Computed values

Crystal, Case, Theory, Remark, Result
Ru(0001)-(2×2) with 0.25 ML of O in hcp sites, "C atom (bonded to 2 O) of intact adsorbed CO2, coverage 0.99 per nm²", r2SCAN on r2SCAN+rVV10 geometries, -, ground-state QTAIM charge of C 2.22 e; Bader charge of C with the core hole (hole charge included) 0.91 e; core-hole-induced increase in the adsorbate's Bader electron count (overestimates CT) 0.80
elementary step *C6H6 → *cyclo[CCHCHCHCHCH] + *H on the W(110) facet, -, harmonic transition-state theory on RPBE//rev-vdW-DF2, -, "log10 of the rate constant of the forward reaction in s⁻¹ at 200 °C 5.3; log10 of the rate constant of the forward reaction in s⁻¹ at 300 °C 6.7; log10 of the rate constant of the forward reaction in s⁻¹ at 400 °C 7.7; 300 °C reverse rate constant per site at unit coverages, log10(k/s⁻¹) 5.6; log10 of the reaction probability per gas-surface collision at 300 °C -1.3"
V_O–La complex (2 La in place of 2 Hf adjacent to the vacancy) near the HfO2/In2O3 interface (both amorphous), 5.4 Å into the amorphous HfO2 from interface 1, HSE, one site in one model; this method missed its lab check, Fermi level above the amorphous In2O3 VBM at which charge states +2 and 0 have equal formation energy 1.18 eV
"short-circuited Fe/BaTiO3/Fe heterostructure (tetragonal P4mm film, all layers (001)-oriented)", "17 cation planes thick, ending in BaO, bcc Fe strained to fit the film, abrupt single-domain model, planes counted from the interface that the polarization points away from", r2SCAN+rVV10, not checked against measurements, average Bader charge of the cations in cation plane 1 1.45 e; average Bader charge of the cations in cation plane 2 2.27 e; average Bader charge of the cations in cation plane 3 1.56 e; average Bader charge of the cations in cation plane 4 2.28 e; average Bader charge of the cations in cation plane 5 1.56 e; average Bader charge of the cations in cation plane 6 2.29 e
amorphous indium gallium zinc oxide with an atomic ratio of In:Ga:Zn = 2:2:1, "In atom (bonded to 6 O at 2.11 to 2.28 Å), defect-free, quenched sample 3", HSE06 on r2SCAN geometries, "such values missed their lab check, which had only other elements; a learned potential made the glass", quadrupole coupling constant C_Q of ¹¹⁵In 115 MHz
amorphous indium gallium zinc oxide with an atomic ratio of In:Ga:Zn = 4:1:1, "O atom (neighbours In at 2.06 Å (which has 5 O), In at 2.12 Å (5 O), In at 2.14 Å (5 O); 2.24 Å from the defect) at an O vacancy (charge +2; the missing O was bonded to 4 In; nearest metals In at 2.3 Å, In at 2.3 Å, In at 2.5 Å, In at 2.6 Å and Ga at 3.7 Å), 1 eV broadening, energy scale calibrated to ZnO's measured peak", r2SCAN with half a core hole, such values missed their lab check; a learned potential made the glass, "O K-edge absorption onset at a cross section of 0.25 Mb 530.92 eV; spectral centroid E_c of the oxygen K-edge absorption in the range 528 to 548 eV 538.37 eV; E_peak (O K-edge XAS, peak 1 of 3) 532.7 eV; O K-edge photoabsorption peak location (no. 2 of 3) 536.1 eV; O K-edge XANES peak position (peak 3 of 3) 541.1 eV"
the gas-phase dissociation Al(SiMe3)Cl2⁺ → Al(SiMe3)Cl + Cl⁺, -, ωB97M-V//ωB97X-D3(BJ), not checked against measurements, E_diss at 0 K 9.47 eV
reaction Rh(CH2CHCHCH2)(Cp)* → Rh(CH2CHCCH2)(Cp)* + H* on Rh(211), -, rev-vdW-DF2, -, "breaking C-H bond distance at the TS 1.52 angstrom; imaginary frequency of the transition state (magnitude, rigid slab) 715 1/cm; net adsorbate charge at the transition state from Bader analysis -0.29 e; zero-point energy contribution to the forward activation barrier -0.17 eV"
cubic yttria, "C_O–V_O pair, in the lowest form on its migration path", r²SCAN, a rival form or path lies close; not checked against measurements, Ω_rel at q = 0 -0.7 Å^3
conversion of acac* and O* into CH3C(O)CC(CH3)O* and OH* over Ir(111), acac: acetylacetonate, optB88-vdW//rev-vdW-DF2, the same calculation in rev-vdW-DF2 missed its lab check, activation energy E_a (reference: reactants adsorbed separately) 0.83 eV
amorphous SiO2 with 4.1 OH/nm², "bis(cyclopentadienyl)ruthenium adsorbed, 1.45 nm² cell", optB88-vdW//r2SCAN+rVV10, not checked against measurements; one patch of a glass that a learned potential made; the slab has a lower form, "energy of molecular adsorption, with negative values meaning bound -1.16 eV"
wurtzite-structure AlN with 16.7% of its cation sites occupied by Gd, "(0001) film at +1% biaxial strain, one quasi-random Al40Gd8N48 cell, uniform polarization reversal through the layered hexagonal structure", LDA, not checked against measurements, "barrier height for polarization switching 334.4 meV per formula unit; energy of the switched state relative to the initial state, with the dopant sites unchanged 5.7 meV per formula unit"